DFT results

According to DFT (PBEsol), rhombohedral SbGa₄As₅ in R3m, no. 160 has an average DOS within approximately ±0.2 eV of the Fermi level of 0.357 states/eV per atom.

According to DFT (PBEsol), Pb3SnSe4 in R-3m (remark: doubtful: the gap is so narrow that the bands may be crossed or inverted) has a theoretical smallest direct gap of 0.044 eV.